DFT results

## Zr5InSn3 [#193]
r²SCAN results
EFG tensor eigenvalue V_zz for In: 5.44 ×10²¹ V/m²
In quadrupolar asymmetry parameter η_Q: 0.00
modulus of the indium nuclear quadrupole coupling e²Qq/h: 101 MHz
highest pure quadrupole resonance frequency of indium: 16.9 MHz
EFG tensor eigenvalue V_zz for Sn: -6.40 ×10²¹ V/m²
Sn quadrupolar asymmetry parameter η_Q: 0.83